Task: estimate the HSE06 at r²SCAN's lattice result for the aluminum-silicon pair (Al_Ge–Si_Ge) in argutite (germanium(IV) oxide) (charge -1, C2v symmetry).
Answer: interatomic distance d_Si–O from the defect Si, averaged over 4 adjacent O atoms 1.788 Å and interatomic distance d_Al–O from the defect Al, averaged over 6 adjacent O atoms 1.905 Å